Computed values

At the MACE-MPA-0 (machine-learned potential) level, ZrWSi (010) in Ima2, no. 46 (12.5 Å film) shows a surface energy of 2.61 J/m2.
At the DFT (PBEsol) level, a 2D slab of Sn2Ge2TeSe7 (remark: doubtful) shows a work function of 5.48 eV.
At the r2SCAN meta-GGA level, a neutral Si antisite on the Ge site in SnGeSiN4 in P2_1/m, no. 11 (28-atom cell, from the pure elements) (remark: doubtful: it includes the strain energy of another functional's geometry) shows a formation energy of -2.59 eV.
At the DFT (PBEsol) level, Cs2Pb2Cl3IBr2 in Pmm2, no. 25 shows a mean electron effective mass of 0.26 m_e.